Pt2YMg in Fm-3m, (110) surface, 9.4 Å thick layer / HSE06 / calculated band gap 0.00 eV